Simulation summary

Within EV93, the (010) surface of ordered InCl₀.₆I₀.₄ (C2/m) (7.2 Å film) (remark: doubtful: the cell's symmetry or starting geometry may have kept it from a lower structure) is found to have an electron affinity (EA) of 3.17 eV.
Within rev-vdW-DF2, the (100) surface of BeCd₂SeTe₂ (I4̄m2) (4.2 Å film) is found to have an electron affinity (EA) of 3.75 eV.
Within SCAN+rVV10, the (001) surface of CsNaMgO₂ (C2/c) (9.7 Å film) is found to have an electron affinity (EA) of 1.35 eV.
The (100) surface of ordered In₀.₂Al₀.₈P₀.₂Sb₀.₈ (I4̄) (14.4 Å film) was studied in TASK, where its electron affinity (EA) equals 4.27 eV.
The (010) surface of ScInN2 (Pmc21) (6.1 Å film) was studied in HISS, where its electron affinity (EA) equals 3.38 eV.
A sheet of Ga2Se5 (C2/m) (1 layer) was studied in LDA, where its electron affinity (EA) equals 4.12 eV.
The (010) surface of ordered BeHg₀.₅Zn₀.₅Se₂ (Cm) (9.7 Å film) was studied in HISS+SOC, where its electron affinity (EA) equals 3.46 eV.
The (010) surface of Ag2SnSSe2 (Cmc21) (10.9 Å film) was studied in r²SCAN+rVV10, where its electron affinity (EA) equals 4.83 eV.
The (100) surface of KNa4I5 (Immm) (9.2 Å film) was studied in HSE12, where its electron affinity (EA) equals 1.95 eV.
The (110) surface of Sr₂PtH₆ (Cmce) (5.1 Å film) was studied in HSE06, where its electron affinity (EA) equals 1.61 eV.
The (100) surface of ordered GaAs₀.₄Sb₀.₆ (I4̄m2) (8.4 Å film) was studied in GAM, where its electron affinity (EA) equals 3.89 eV.
Within r²SCAN, the (101̄0) surface of CsNiI₃ (P6₃/mmc) (6.8 Å film) (remark: not the ground state) is found to have an electron affinity (EA) of 3.66 eV.